PtCoO2 (R-3m), delafossite structure, in tension along [10-10], other stresses relaxed
functional: DFT-r2SCAN
Young's modulus (at small strain): 303 GPa

V (Im-3m), in tension along [100], other stresses relaxed
functional: DFT-r2SCAN
Young's modulus (at small strain): 169 GPa

MgF2 (P42/mnm), rutile-type structure, in tension along [001], other stresses relaxed
functional: DFT-r2SCAN
Young's modulus (at small strain): 178 GPa